According to r²SCAN ΔSCF on r²SCAN+rVV10 geometries, a surface Ru atom (bonded to 3 H and 9 Ru, and to Al of the adsorbate; 0.1 Å above the adsorbate-free surface's top heavy atom; one of 2 alike) beside intact adsorbed AlHMe2 on Ru(0001) surface with a monolayer of hydrogen adsorbed at fcc hollow sites (coverage 0.99 per nm²) (remark: its lab check passed, but had no case like this; a bond of the surface opens) has a Ru 3d5/2 core-level binding energy relative to EF (calibrated against one experimental peak) of 279.79 eV, a Ru 3d5/2 binding energy shift relative to the substrate peak of -0.20 eV, a Ru 3d5/2 BE shift from the substrate line (initial-state part only) of -0.25 eV and a final-state component of the Ru 3d5/2 CLS (referenced to the substrate line) of 0.05 eV.